1. CoTe2 in P-3m1: LDA density of states within about 0.2 eV of the Fermi energy 0.487 states/eV per atom